DFT results

According to r2SCAN with spin–orbit coupling, tetragonal Ra3In2O5Br2 (I4/mmm, #139) has a valence spin splitting of 0.00 meV, a valence spin splitting coefficient α of 0.00 eV Å, a conduction spin splitting of 0.00 meV and a conduction spin splitting coefficient α of 0.00 eV Å.
According to r2SCAN with spin–orbit coupling, monoclinic SrPb2I6 (C2/m, #12) has a valence spin splitting of 0.00 meV, a valence spin splitting coefficient α of 0.00 eV Å, a conduction spin splitting of 0.00 meV and a conduction spin splitting coefficient α of 0.00 eV Å.
According to r2SCAN with spin–orbit coupling, Tl2Al2O(PO4)2 (P-1) has a valence spin splitting of 0.00 meV, a valence spin splitting coefficient α of 0.00 eV Å, a conduction spin splitting of 0.00 meV and a conduction spin splitting coefficient α of 0.00 eV Å.
According to r2SCAN with spin–orbit coupling, tetragonal MgHg2F6 (P4_2/mnm, #136) has a valence spin splitting of 0.00 meV, a valence spin splitting coefficient α of 0.00 eV Å, a conduction spin splitting of 0.00 meV and a conduction spin splitting coefficient α of 0.00 eV Å.
At the r2SCAN with spin–orbit coupling level, monoclinic AlNbO4 (C2/m, #12) shows a valence spin splitting of 0.00 meV, a valence spin splitting coefficient α of 0.00 eV Å, a conduction spin splitting of 0.00 meV and a conduction spin splitting coefficient α of 0.00 eV Å.
At the r2SCAN with spin–orbit coupling level, monoclinic C13H8Br3CuN2O (Pc, #7) shows a valence spin splitting of 56 meV and a conduction spin splitting of 0.00 meV.
At the r2SCAN with spin–orbit coupling level, hexagonal Na2MnH9 (P-62m, #189) shows a valence spin splitting of 0.00 meV and a conduction spin splitting of 0.00 meV.
At the r2SCAN with spin–orbit coupling level, monoclinic Sr2Ta2O7 (C2/m, #12) shows a valence spin splitting of 0.00 meV, a valence spin splitting coefficient α of 0.00 eV Å, a conduction spin splitting of 0.00 meV and a conduction spin splitting coefficient α of 0.00 eV Å.
According to r2SCAN with spin–orbit coupling, monoclinic BaTa2N4 (Cc, #9) has a valence spin splitting of 4 meV, a valence spin splitting coefficient α of 0.09 eV Å and a conduction spin splitting of 130 meV.
At the r2SCAN with spin–orbit coupling level, monoclinic C9H6BrClS (P2_1/c, #14) shows a valence spin splitting of 0.00 meV, a valence spin splitting coefficient α of 0.00 eV Å, a conduction spin splitting of 0.00 meV and a conduction spin splitting coefficient α of 0.00 eV Å.
At the r2SCAN with spin–orbit coupling level, monoclinic CsLiPbCl4 (P2_1/m, #11) shows a valence spin splitting of 0.00 meV, a valence spin splitting coefficient α of 0.00 eV Å, a conduction spin splitting of 0.00 meV and a conduction spin splitting coefficient α of 0.00 eV Å.
At the r2SCAN with spin–orbit coupling level, tetragonal Cd2PCl (I-42d, #122) shows a valence spin splitting of 2 meV and a conduction spin splitting of 0.00 meV.
According to r2SCAN with spin–orbit coupling, monoclinic Cs2ThBr4F2 (C2/m, #12) has a valence spin splitting of 0.00 meV, a valence spin splitting coefficient α of 0.00 eV Å, a conduction spin splitting of 0.00 meV and a conduction spin splitting coefficient α of 0.00 eV Å.
At the r2SCAN with spin–orbit coupling level, tetragonal Li2BeCl4 (I-42m, #121) shows a valence spin splitting of 7 meV and a conduction spin splitting of 0.00 meV.
According to r2SCAN with spin–orbit coupling, monoclinic Rb2VSe2S (C2/m, #12) has a valence spin splitting of 0.00 meV, a valence spin splitting coefficient α of 0.00 eV Å, a conduction spin splitting of 0.00 meV and a conduction spin splitting coefficient α of 0.00 eV Å.
At the r2SCAN with spin–orbit coupling level, CaMg5As4 (P-3m1) shows a valence spin splitting of 0.00 meV, a valence spin splitting coefficient α of 0.00 eV Å, a conduction spin splitting of 0.00 meV and a conduction spin splitting coefficient α of 0.00 eV Å.
According to r2SCAN with spin–orbit coupling, monoclinic Na2YSbTe4 (P2/m, #10) has a valence spin splitting of 0.00 meV, a valence spin splitting coefficient α of 0.00 eV Å, a conduction spin splitting of 0.00 meV and a conduction spin splitting coefficient α of 0.00 eV Å.
At the r2SCAN with spin–orbit coupling level, CsK3Na2Sb2 (P3m1) shows a valence spin splitting of 0.00 meV, a conduction spin splitting of 0.00 meV and a conduction spin splitting coefficient α of 0.06 eV Å.
According to r2SCAN with spin–orbit coupling, monoclinic CaGe5Br12 (C2/m, #12) has a valence spin splitting of 0.00 meV, a valence spin splitting coefficient α of 0.00 eV Å, a conduction spin splitting of 0.00 meV and a conduction spin splitting coefficient α of 0.00 eV Å.
According to r2SCAN with spin–orbit coupling, monoclinic MgBr2·4H2O (P2_1/c, #14) has a valence spin splitting of 0.00 meV, a valence spin splitting coefficient α of 0.00 eV Å, a conduction spin splitting of 0.00 meV and a conduction spin splitting coefficient α of 0.00 eV Å.
At the r2SCAN with spin–orbit coupling level, monoclinic K2LaBiO4 (P2/m, #10) shows a valence spin splitting of 0.00 meV, a valence spin splitting coefficient α of 0.00 eV Å, a conduction spin splitting of 0.00 meV and a conduction spin splitting coefficient α of 0.00 eV Å.
According to r2SCAN with spin–orbit coupling, monoclinic Ca3Ga2N4 (C2/m, #12) has a valence spin splitting of 0.00 meV, a valence spin splitting coefficient α of 0.00 eV Å, a conduction spin splitting of 0.00 meV and a conduction spin splitting coefficient α of 0.00 eV Å.
According to r2SCAN with spin–orbit coupling, tetragonal Ba2PtSe (P4/mmm, #123) has a valence spin splitting of 0.00 meV, a valence spin splitting coefficient α of 0.00 eV Å, a conduction spin splitting of 0.00 meV and a conduction spin splitting coefficient α of 0.00 eV Å.
According to r2SCAN with spin–orbit coupling, CsAuPSe2S (C2/m) has a valence spin splitting of 0.00 meV, a valence spin splitting coefficient α of 0.00 eV Å, a conduction spin splitting of 0.00 meV and a conduction spin splitting coefficient α of 0.00 eV Å.
At the r2SCAN with spin–orbit coupling level, monoclinic BiAuOS (P2_1, #4) shows a valence spin splitting of 34 meV, a valence spin splitting coefficient α of 0.51 eV Å, a conduction spin splitting of 85 meV and a conduction spin splitting coefficient α of 0.56 eV Å.
According to r2SCAN with spin–orbit coupling, monoclinic TeOF2 (P2_1, #4) has a valence spin splitting of 6 meV, a valence spin splitting coefficient α of 0.06 eV Å, a conduction spin splitting of 110 meV and a conduction spin splitting coefficient α of 0.40 eV Å.
At the r2SCAN with spin–orbit coupling level, triclinic LiNbAs2O7 (P1, #1) shows a valence spin splitting of 5 meV and a conduction spin splitting of 0.00 meV.
At the r2SCAN with spin–orbit coupling level, tetragonal AgTlAt2 (I4/mcm, #140) shows a valence spin splitting of 0.00 meV, a valence spin splitting coefficient α of 0.00 eV Å, a conduction spin splitting of 0.00 meV and a conduction spin splitting coefficient α of 0.00 eV Å.
At the r2SCAN with spin–orbit coupling level, Rb2UO2Se2 (C2/m) shows a valence spin splitting of 0.00 meV, a valence spin splitting coefficient α of 0.00 eV Å, a conduction spin splitting of 0.00 meV and a conduction spin splitting coefficient α of 0.00 eV Å.
At the r2SCAN with spin–orbit coupling level, monoclinic RbBrCl6 (C2/m, #12) shows a valence spin splitting of 0.00 meV, a valence spin splitting coefficient α of 0.00 eV Å, a conduction spin splitting of 0.00 meV and a conduction spin splitting coefficient α of 0.00 eV Å.
At the r2SCAN with spin–orbit coupling level, Ca10(AsO4)6(CO3) (P1) shows a valence spin splitting of 0.00 meV and a conduction spin splitting of 0.00 meV.
At the r2SCAN with spin–orbit coupling level, trigonal SrInGaF6 (P312, #149) shows a valence spin splitting of 1 meV and a conduction spin splitting of 0.00 meV.